According to r2SCAN+U+rVV10, rubidium copper oxide (RbCu3O4) (space group P4/mmm) has a density of 4.57 g/cm³ and an energy above competing phases of 58 meV/atom.
According to r2SCAN+rVV10, Mg1 Se1 Te2 Zn2 (space group P3m1) has a density of 4.92 g/cm³, an energy above competing phases of 20 meV/atom and a cohesive energy of 2.98 eV/atom.